Simulation summary

tetragonal Fe in I4/mmm, No. 139, +4.5% shear deformation between [100] and [001] / PBEsol / average DOS within approximately ±0.4 eV of the Fermi level 1.298 states/eV per atom / maximum local spin moment 1.513 μ_B [experiment: unstrained Fe (γ, Fm-3m): ordered moment = 0.7 μB (for Fe, neutron diffraction)]
willemite-II Si3N4 in I-43d, No. 220 / SevenNet-l3i5 (machine-learned potential) / formation energy -1.04 eV/atom [experiment: Si3N4 (β, P63): formation enthalpy = -827.8 kJ/mol]
orthorhombic NbWGe2 in Pmmm, No. 47, P = 3 GPa / PET-OMat-S (machine-learned potential) / cell volume per atom 16.2 Å³ per atom
orthorhombic FeCo2Ni4Au in Pmm2, No. 25, biaxially strained by +2% in the (100) plane / PBEsol / average DOS within approximately ±0.2 eV of the Fermi level 1.034 states/eV per atom / near-EF spin polarization -68.39 % / maximum local spin moment 2.704 μ_B / elastic strain energy 6.202 meV per atom / avg. in-plane stress (+ = tension) 4.306 GPa
W3MoS7Te, sheet, -2.4% equibiaxial in-plane strain / PBE (remark: doubtful) / VBM depth below vacuum 5.07 eV
monoclinic ZnSnO2 in Pm, No. 6 / SevenNet-0 (machine-learned potential) / cell volume per atom 15.7 Å³ per atom
TiC3O8 in C2 / BLYP / calculated band gap Eg 2.57 eV
ScGe2SbS5, sheet, +2% equibiaxial in-plane strain / HSE06 / calculated lowest direct bandgap 1.182 eV
Sn2Si3 in Imm2, +0.5% biaxial strain in the (100) plane / LDA / average DOS within approximately ±0.2 eV of the Fermi level 0.051 states/eV per atom / elastic strain energy 0.674 meV per atom / avg. in-plane stress (+ = tension) 0.719 GPa
cubic MoRu2Al in Fm-3m, No. 225, P = 6 GPa / PBEsol (remark: without LO-TO splitting) / highest phonon wavenumber at q = 0 (without LO–TO splitting) 332 1/cm
monoclinic Pb4SSeTe2 in C2, No. 5 / PET-OMat-S (machine-learned potential) / formation energy -0.46 eV/atom
InAs, biaxially strained by +1.2% in the (111) plane / CHGNet 0.3.0 (machine-learned potential) / lowest optical phonon frequency at Γ (imaginary shown as negative) 118.3 1/cm